Calculated properties

According to HSE06 hybrid DFT, a Te-on-S substitution in NaHS (R3m) (1 in 12) (remark: doubtful: it includes the strain energy of another functional's geometry) has a substitution energy of 1.14 eV.
At the r2SCAN meta-GGA level, a neutral Sc vacancy (site 2 of 3) in MgSc5Pt4 (P4/mmm) (40-atom cell) shows a largest displacement of a host atom of 2.670 Å.
At the HSE06 hybrid DFT level, a (010)-oriented surface of LaYCo2 (Amm2) (6.0 Å film) shows an electron work function of 3.02 eV.
According to r2SCAN+rVV10, a Ni-on-Ru substitution in WC-type RuB (1 in 18) has a substitution energy of 1.42 eV.
At the HSE06 hybrid DFT level, CuAlSeTe (Cc) shows a calculated minimum direct band gap of 2.181 eV and a mh* (harmonic average over directions) of 0.358 m_e.
According to mBEEF, Al2Ga3P2As3 (Cm) (remark: doubtful) has an average electron effective mass of 0.20 m_e.
At the r2SCAN meta-GGA level, Rh4Pt5Zn (P4/mmm) shows an a of 2.748 Å, a unit cell dimension c of 19.13 Å, a mass density of 16.70 g/cm^3, a mean distance to the closest neighbouring atom of 2.711 Å and a shortest nearest-neighbor distance of 2.679 Å.
According to vdW-DF3-opt1, a neutral Cu-on-Pt antisite (site 2 of 4) in Pt9Cu2In (P4/mmm) (24-atom cell, from the pure elements) (remark: doubtful: it includes the strain energy of another functional's geometry) has an E_f of 0.09 eV.